Hf8NiCo3 (P4/mmm, tetragonal) (+2.25% (001) biaxial strain) was studied in r2SCAN (remark: doubtful: two programs disagree under PBEsol), where its net spin moment equals 0.23 μB per atom.